Calculated properties

amorphous HfO2 with 6.7 F per nm², surface O atom (bonded to 2 Hf, and to Si of the adsorbate; 2.8 Å below the adsorbate-free surface's top heavy atom) beside intact adsorbed SiF4, coverage 0.84 per nm²
functional: r2SCAN ΔSCF on r2SCAN+rVV10 geometries
remark: its lab check passed, but had no case like this; one small patch, and a learned potential made the glass; the surface is metastable, as it has a lower form; a bond of the surface opens
core-level O 1s binding energy (from the vacuum level of the adsorbate-free surface, calibrated to one measured line): 536.59 eV
core-level O 1s binding-energy shift (relative to the substrate's own line): 0.96 eV
initial-state part of the O 1s shift (relative to the substrate's own line): 0.24 eV
final-state (screening) part of the O 1s shift (relative to the substrate's own line): 0.72 eV